W in Im-3m, P migration by the interstitial mechanism / r²SCAN (remark: not checked against measurements; the barrier differs much at the rougher settings that chose the path) / 3D migration energy barrier Em without zero-point correction 0.40 eV / activation barrier for 3D migration including zero-point vibrational energy 0.37 eV
cubic Al in Fm-3m, No. 225, B_i diffusion / r²SCAN (remark: this method missed its lab check on diffusivities) / 3D migration energy barrier Em without zero-point correction 1.05 eV / activation barrier for 3D migration including zero-point vibrational energy 1.02 eV
cubic Ta in Im-3m, No. 229, Cl_i diffusion / RPBE on rescaled r2SCAN geometries (remark: not checked against measurements) / 3D migration energy barrier Em without zero-point correction 0.95 eV / 3D diffusion barrier with r2SCAN zero-point correction 0.94 eV
tetragonal NbAl3 in I4/mmm, No. 139, F_i diffusion / RPBE on rescaled r2SCAN geometries (remark: not checked against measurements; a lower path may have been missed; the barrier differs much at the rougher settings that chose the path) / 3D migration energy barrier Em without zero-point correction 0.98 eV / 3D diffusion barrier with r2SCAN zero-point correction 0.98 eV
cubic Mo3Si in Pm-3n, No. 223, F_i diffusion / r2SCAN+rVV10 on rescaled r2SCAN geometries (remark: not checked against measurements) / 3D migration energy barrier Em without zero-point correction 0.38 eV / 3D diffusion barrier with r2SCAN zero-point correction 0.36 eV
Au in Fm-3m, O migration by the interstitial mechanism / r2SCAN+rVV10 on rescaled r2SCAN geometries (remark: the same calculation in r2SCAN missed its lab check on diffusivities) / 3D migration energy barrier Em without zero-point correction 0.54 eV / 3D diffusion barrier with r2SCAN zero-point correction 0.52 eV
cubic Cu in Fm-3m, No. 225, He_i diffusion / PBEsol on rescaled r2SCAN geometries (remark: not checked against measurements) / 3D migration energy barrier Em without zero-point correction 0.06 eV / 3D diffusion barrier with r2SCAN zero-point correction 0.04 eV
hexagonal Ti in P63/mmc, No. 194, H_i diffusion / RPBE on rescaled r2SCAN geometries (remark: the same calculation in r2SCAN missed its lab check on activation energies) / 3D migration energy barrier Em without zero-point correction 0.47 eV / 3D diffusion barrier with r2SCAN zero-point correction 0.49 eV
cubic Rh in Fm-3m, No. 225, O_i diffusion / r2SCAN+rVV10 on rescaled r2SCAN geometries (remark: the same calculation in r2SCAN missed its lab check on diffusivities) / 3D migration energy barrier Em without zero-point correction 1.56 eV / 3D diffusion barrier with r2SCAN zero-point correction 1.52 eV
hexagonal MoP in P-6m2, No. 187, H_i diffusion / r2SCAN+rVV10 on rescaled r2SCAN geometries (remark: not checked against measurements) / 3D migration energy barrier Em without zero-point correction 1.75 eV / 3D diffusion barrier with r2SCAN zero-point correction 1.77 eV
cubic OsAl in Pm-3m, No. 221, N_i diffusion / r2SCAN+rVV10 on rescaled r2SCAN geometries (remark: not checked against measurements) / 3D migration energy barrier Em without zero-point correction 1.94 eV / 3D diffusion barrier with r2SCAN zero-point correction 1.92 eV
hexagonal TaN in P-62m, No. 189, Cl_i diffusion, at the energy minimum Cl displaces one N atom and sits on its lattice site / RPBE on rescaled r2SCAN geometries (remark: not checked against measurements; the small cell strains the interstitial, raising its energy; the small cell strains the saddle, raising its energy; a lower path may have been missed) / 3D migration energy barrier Em without zero-point correction 3.71 eV / 3D diffusion barrier with r2SCAN zero-point correction 3.71 eV
cubic Ni3Al in Pm-3m, No. 221, Cl_i diffusion / r2SCAN+rVV10 on rescaled r2SCAN geometries (remark: not checked against measurements; run without spin, though r2SCAN would give the crystal moments; the small cell strains the interstitial, raising its energy; the small cell strains the saddle, raising its energy) / 3D migration energy barrier Em without zero-point correction 1.19 eV / 3D diffusion barrier with r2SCAN zero-point correction 1.17 eV
tetragonal TiAl3 in I4/mmm, No. 139, N_i diffusion / r²SCAN (remark: not checked against measurements) / 3D migration energy barrier Em without zero-point correction 1.77 eV / activation barrier for 3D migration including zero-point vibrational energy 1.75 eV
cubic RuAl in Pm-3m, No. 221, Ar_i diffusion / r²SCAN (remark: not checked against measurements; the small cell strains the interstitial, raising its energy; the small cell strains the saddle, raising its energy; the barrier differs much at the rougher settings that chose the path) / 3D migration energy barrier Em without zero-point correction 0.10 eV / activation barrier for 3D migration including zero-point vibrational energy 0.09 eV
tetragonal CuAl2 in I4/mcm, No. 140, N_i diffusion / PBEsol on rescaled r2SCAN geometries (remark: not checked against measurements) / 3D migration energy barrier Em without zero-point correction 2.40 eV / 3D diffusion barrier with r2SCAN zero-point correction 2.37 eV
CoSi in P213, O migration by the interstitial mechanism / r²SCAN (remark: not checked against measurements) / 3D migration energy barrier Em without zero-point correction 1.08 eV / activation barrier for 3D migration including zero-point vibrational energy 1.04 eV
TiN in Fm-3m, B migration by the interstitial mechanism / r2SCAN+rVV10 on rescaled r2SCAN geometries (remark: not checked against measurements) / 3D migration energy barrier Em without zero-point correction 1.05 eV / 3D diffusion barrier with r2SCAN zero-point correction 1.03 eV
hexagonal Os in P63/mmc, No. 194, H_i diffusion / RPBE on rescaled r2SCAN geometries (remark: the same calculation in r2SCAN missed its lab check on activation energies) / 3D migration energy barrier Em without zero-point correction 0.68 eV / 3D diffusion barrier with r2SCAN zero-point correction 0.75 eV
tetragonal TiAl in P4/mmm, No. 123, F_i diffusion / r²SCAN (remark: not checked against measurements; run without spin, though r2SCAN would give the crystal moments) / 3D migration energy barrier Em without zero-point correction 0.70 eV / activation barrier for 3D migration including zero-point vibrational energy 0.68 eV
orthorhombic TiSi in Pnma, No. 62, N_i diffusion / PBEsol on rescaled r2SCAN geometries (remark: not checked against measurements) / 3D migration energy barrier Em without zero-point correction 1.62 eV / 3D diffusion barrier with r2SCAN zero-point correction 1.61 eV
cubic Mo in Im-3m, No. 229, H_i diffusion / PBEsol on rescaled r2SCAN geometries (remark: the same calculation in r2SCAN missed its lab check on activation energies) / 3D migration energy barrier Em without zero-point correction 0.16 eV / 3D diffusion barrier with r2SCAN zero-point correction 0.11 eV
cubic NiAl in Pm-3m, No. 221, H_i diffusion / r2SCAN+rVV10 on rescaled r2SCAN geometries (remark: not checked against measurements) / 3D migration energy barrier Em without zero-point correction 0.55 eV / 3D diffusion barrier with r2SCAN zero-point correction 0.56 eV
cubic RuSi in Pm-3m, No. 221, O_i diffusion / r²SCAN (remark: not checked against measurements; reaching this path from the most stable site may cost more) / 3D migration energy barrier Em without zero-point correction 0.57 eV / activation barrier for 3D migration including zero-point vibrational energy 0.58 eV
orthorhombic NiSi in Pnma, No. 62, N_i diffusion / RPBE on rescaled r2SCAN geometries (remark: not checked against measurements; one hop wasn't confirmed by a DFT saddle, so a barrier may be higher; reaching this path from the most stable site may cost more) / 3D migration energy barrier Em without zero-point correction 0.89 eV / 3D diffusion barrier with r2SCAN zero-point correction 0.85 eV
orthorhombic TiSi2 in Cmcm, No. 63, O_i diffusion / r2SCAN+rVV10 on rescaled r2SCAN geometries (remark: not checked against measurements; reaching this path from the most stable site may cost more) / 3D migration energy barrier Em without zero-point correction 1.12 eV / 3D diffusion barrier with r2SCAN zero-point correction 1.10 eV
cubic Ir in Fm-3m, No. 225, B_i diffusion / PBEsol on rescaled r2SCAN geometries (remark: the same calculation in r2SCAN missed its lab check on diffusivities) / 3D migration energy barrier Em without zero-point correction 2.43 eV / 3D diffusion barrier with r2SCAN zero-point correction 2.40 eV
cubic Ni in Fm-3m, No. 225, H_i diffusion, FM spin configuration / r2SCAN on rescaled RPBE geometries (remark: the same calculation in RPBE missed its lab check on activation energies; this functional tends to overestimate metals' moments) / 3D migration energy barrier Em without zero-point correction 0.40 eV / migration energy Em for three-dimensional diffusion including RPBE ZPE 0.45 eV
cubic PtAl2 in Fm-3m, No. 225, H_i diffusion / PBEsol on rescaled r2SCAN geometries (remark: not checked against measurements; the saddle has a very soft mode, so its vibrations are rough) / 3D diffusion barrier with r2SCAN zero-point correction 0.26 eV
cubic Mo3Al in Pm-3n, No. 223, F_i diffusion / r²SCAN (remark: not checked against measurements) / 3D migration energy barrier Em without zero-point correction 0.42 eV / activation barrier for 3D migration including zero-point vibrational energy 0.40 eV
tetragonal Ru2Al3 in I4/mmm, No. 139, O_i diffusion / RPBE on rescaled r2SCAN geometries (remark: not checked against measurements) / 3D migration energy barrier Em without zero-point correction 2.21 eV / 3D diffusion barrier with r2SCAN zero-point correction 2.19 eV
VSi2 in P6222, H migration by the interstitial mechanism / r²SCAN (remark: not checked against measurements) / 3D migration energy barrier Em without zero-point correction 0.51 eV / activation barrier for 3D migration including zero-point vibrational energy 0.50 eV